First-principles data

r2SCAN+rVV10 gives monoclinic La2C3 [C2/m, No. 12] a formation energy from the elements of -0.31 eV/atom. r²SCAN predicts that rhombohedral Cu7Ba4Si3P13 [R3c, No. 161] has a formation energy from the elements of -0.56 eV/atom.